- Ge DB backed by three Ge atoms near the Ge(001)/Al$_{2}$O$_{3}$ interface, 0.7 Å into the Ge from interface 1, the upper (001) face of Ge against Al2O3, total charge 0, reaction: Ge-H + H′2 → Ge-H′ + HH′: r2SCAN+rVV10 (remark: one path at one site in one model; an end point may not be fully relaxed; more than one step, with one saddle converged; the path dips below its start; HSE06 and r2SCAN have different tops; not checked against measurements) forward energy barrier 0.87 eV
- a Ga dangling bond (backed by three N) near the interface of SiO2 on the polar faces of Al0.25Ga0.75N, 0.6 Å into the Al0.25Ga0.75N from interface 1, the metal face, (0001), of Al0.25Ga0.75N against SiO2, total charge 0, reaction: Ga-H → bare Ga + H on a nearby anion: DFT-HSE06 (remark: one path at one site in one model; not checked against measurements) forward energy barrier 1.93 eV
- a regular Al-O bond near the interface of Al2SiO5 on GaN(0001), 1.4 Å into the amorphous Al2SiO5 from interface 1, the Ga face, (0001), of GaN against Al2SiO5, total charge 0, reaction: among the atoms of Al-O + HF, a step that breaks O-H, O-Al, O-Al, Al-F, Al-O and Al-F and forms O-H, Al-O, Al-F and Al-O: DFT-HSE06 (remark: one path at one site in one model; a more direct path may be much lower; an end point may not be fully relaxed; more than one step, with one saddle converged; not checked against measurements) forward energy barrier 1.11 eV
- near-interfacial nitrogen vacancy in the SiO$_{2}$/GaN(1$\bar{1}$00) system, 6.2 Å into the GaN from interface 1, total charge +2, reaction: H in the N vacancy → the vacancy + H on a nearby anion: DFT-r2SCAN (remark: one path at one site in one model; a higher saddle may be missing; not checked against measurements) forward energy barrier 2.18 eV, energy of the transition state relative to the final state 0.99 eV
- near-interface Si dangling bond with two Si and one Ge back-bonds at SiO$_{2}$ on Si-strained Si$_{0.5}$Ge$_{0.5}$(001), 0.8 Å into the Si0.5Ge0.5 from interface 2, total charge 0, reaction: Si-H + HF → Si-F + H2: DFT-r2SCAN (remark: one path at one site in one model; the reactants have a lower arrangement; not checked against measurements) forward energy barrier 1.40 eV, energy change of the reaction (products minus reactants) -0.34 eV
- regular Si-N bond near the interface of Si$_{4}$O$_{5}$N$_{2}$ on Si(001), 0.9 Å into the Si from interface 1, total charge 0, reaction: Si-N + H2O → Si-OH + H-N: DFT-r2SCAN (remark: one path at one site in one model; an end point may not be fully relaxed; not checked against measurements) forward energy barrier 3.72 eV, energy of the transition state relative to the final state 2.22 eV, energy change of the reaction (products minus reactants) 1.50 eV
- near-interface Al-O bond in amorphous Al$_{2}$O$_{3}$ on 1L WSe$_{2}$, 1.8 Å into the amorphous Al2O3 from interface 1, total charge 0, reaction: among the atoms of Al-O + H2, a step that breaks Al-O and H-H and forms Al-H, Al-O and O-H: RPBE (remark: one path at one site in one model; a more direct path may be much lower; not checked against measurements) forward energy barrier 1.23 eV, energy of the transition state relative to the final state 0.82 eV
- Si DB backed by three Si atoms near the Si(001)/HfSiO$_{4}$ interface, 0.5 Å into the Si from interface 2, the lower (001) face of Si against HfSiO4, total charge 0, reaction: Si• + HCl → Si-Cl + H: HISS (remark: one path at one site in one model; a route with other bond changes is lower; the released atom ends up bonded, not free; not checked against measurements) forward energy barrier 0.80 eV, energy of the transition state relative to the final state 2.29 eV
- As dangling bond (backed by three Ga) near the interface of HfO$_{2}$ on GaAs(110), 1.2 Å into the GaAs from interface 2, the lower (110) face of GaAs against HfO2, total charge +1, reaction: As-H → bare As + H in a nearby bond: HISS (remark: one path at one site in one model; the bonds that change differ from those named; a carrier stays in the bands, so the reacting atoms have another charge; not checked against measurements) forward energy barrier 1.66 eV, energy of the transition state relative to the final state 1.66 eV, energy change of the reaction (products minus reactants) 0.00 eV
- Si dangling bond (backed by three O) near the interface of SiO2 on Si(001) under 1.5% biaxial compression, 3.6 Å into the amorphous SiO2 from interface 2, total charge 0, reaction: Si• + H2 → Si-H + H: HISS (remark: one path at one site in one model; an end point may not be fully relaxed; the same calculation in HSE06 missed its lab check) forward energy barrier 0.48 eV, energy of the transition state relative to the final state 0.26 eV, energy change of the reaction (products minus reactants) 0.22 eV
- SiO$_{2}$/Si$_{0.75}$Ge$_{0.25}$(001) strained to Si, Si dangling bond (backed by two Si and one Ge, a centre of the Pb family) near the interface, 0.9 Å into the Si0.75Ge0.25 from interface 1, total charge 0, reaction: Si-F + H2O → Si-OH + HF: HISS (remark: one path at one site in one model; the reactants have a lower arrangement; not checked against measurements) forward energy barrier 0.94 eV, energy change of the reaction (products minus reactants) -0.11 eV
- •Si≡C_3 centre near the polar-face 4H-SiC/SiO$_{2}$ interface, 0.8 Å into the 4H-SiC from interface 1, the Si face, (0001), of 4H-SiC against SiO2, total charge 0, reaction: Si-H → bare Si + H on a nearby anion: HISS (remark: one path at one site in one model; the same calculation in HSE06 missed its lab check) forward energy barrier 3.30 eV, energy of the transition state relative to the final state 0.11 eV, energy change of the reaction (products minus reactants) 3.19 eV
- O vacancy in the interfacial region between Al$_{2}$O$_{3}$ and the Ga-terminated GaSb(001) substrate, 0.2 Å into the amorphous Al2O3 from interface 1, the upper cation-terminated (001) face of GaSb against Al2O3, total charge +1, reaction: H in the O vacancy → the vacancy + H on a nearby anion: HISS (remark: one path at one site in one model; not checked against measurements) forward energy barrier 2.07 eV
- N vacancy near the interface of Al$_{0.5}$Ga$_{0.5}$N strained in-plane to the GaN(0001) lattice, 1.0 Å into the Al0.5Ga0.5N from interface 1, the Ga face, (0001), of GaN against Al0.5Ga0.5N, total charge +2, reaction: H in the N vacancy → the vacancy + H on a nearby anion: DFT-r2SCAN (remark: one path at one site in one model; not checked against measurements) forward energy barrier 2.31 eV
- oxygen vacancy (V_O) close to the interface between amorphous HfO$_{2}$ and amorphous SiO$_{2}$, 1.3 Å into the amorphous HfO2 from interface 2, total charge 0, reaction: the O vacancy + H2 → 2 H on its cations: r2SCAN+rVV10 (remark: one path at one site in one model; not checked against measurements) forward energy barrier 0.09 eV, energy of the transition state relative to the final state 2.28 eV, energy change of the reaction (products minus reactants) -2.19 eV
- N dangling bond (back-bonded to two Si) near the SiO$_{2}$/Si$_{3}$N$_{4}$ interface, 2.8 Å into the amorphous Si3N4 from interface 2, total charge 0, reaction: N-H → bare N + H on a nearby anion: DFT-HSE06 (remark: one path at one site in one model; not checked against measurements) forward energy barrier 1.58 eV, energy of the transition state relative to the final state 0.09 eV, energy change of the reaction (products minus reactants) 1.49 eV